DFT results

| formula | symmetry | case | theory | result |
|---|---|---|---|---|
| Mg4SSe3 | R3m | - | evGW@r2SCAN | calculated minimum direct energy gap 4.873 eV |
| AgSi | P21/m | on the lattice of MgSi | PBEsol | calculated band gap 0.00 eV |
| BaAu2Si | Pmmn | - | r²SCAN | cell volume per atom 25.2 A^3/atom |
| MgLi2SnTe4 | I-4, No. 82 | under an applied pressure of 1 GPa | WC | cell volume per atom 31.6 A^3/atom |